Simulation summary

| crystal | space group | system | theory | remark | result |
|---|---|---|---|---|---|
| Cd$_4$ZnHg$_3$Se$_4$Te$_4$ | Cm, no. 8 | - | Stillinger-Weber (force field) | - | shear modulus (VRH average) 19.63 GPa; aggregate Young's modulus Y (VRH) 51.77 GPa; Γ-point frequency of the computational cell's topmost phonon branch 283.6 cm-1; mixing energy relative to CdZnSeTe and CdHgSeTe in the R3m structure -0.742 meV/atom; VRH Poisson's ratio 0.319; longitudinal wave speed c$_L$ in a polycrystal 3.318 km s⁻¹ |
| Ga$_3$BNAs$_3$ | Cm, no. 8 | - | r2SCAN | - | mean density of states in a window of roughly ±0.2 eV centred on E$_F$ 0.055 states/eV per atom |
| In$_5$P$_2$AsSb$_2$ | Imm2, no. 44 | (100) slab, t$_{film}$ = 4.4 Å | PBEsol | - | IP 5.10 eV |
| Ag$_2$PdCoF$_6$ | P$\bar{1}$, no. 2 | - | HSE06 | - | magnetic moment per atom 0.30 μ_B/atom |
| ZrSe$_3$ | P2$_1$/m, no. 11 | ruthenium incorporated on the zirconium sublattice (RuZr), 1 out of 8 | r²SCAN+rVV10 | - | energy of substitution 5.17 eV |
| 2H-WS2 | P63/mmc | Se substituting for S, 1 in 16 | BEEF-vdW | - | energy of substitution 0.53 eV |
| Ga4Al2N5P | Cm | neutral Ga vacancy (site 3 of 4), 36-atom cell | LDA | - | max. atomic spin moment m$_s$ 0.399 Bohr magnetons |
| Mg2Ge | P-62m | (10-10) surface, 12.3 Å film | rVV10 | doubtful: it includes the strain energy of another functional's geometry | specific surface energy 0.85 J/m² |
| InSbSe$_2$ | R$\bar{3}$m, no. 166 | bromine incorporated on the selenium sublattice (BrSe), 1 out of 14 | LDA | doubtful: it includes the strain energy of another functional's geometry | energy of substitution -0.12 eV |
| Hf6PdCu | C2/m | Cd substituting for Cu, 1 in 4 | PBEsol | - | energy of substitution 0.40 eV |
| Ta2VO6 | P42/mnm | Pb substituting for Ta, 1 in 8 | r2SCAN | not the ground state | lattice parameter a 4.772 Å; cell parameter along the c axis 9.332 Å; doped-site bond distance d$_{avg}$, averaged over the 6 nearest neighbours 2.340 Å; relative change in volume per atom 2.006 % |
| BaIr$_2$BAs | I4mm, no. 107 | - | PET-OMAD-S (machine-learned potential) | - | shear modulus (VRH average) 55.15 GPa; aggregate Young's modulus Y (VRH) 137.7 GPa; elastic constant C$_{11}$ 213.2 GPa; elastic constant C$_{12}$ 72.09 GPa; elastic constant C$_{13}$ 57.18 GPa; elastic constant C$_{33}$ 94.37 GPa |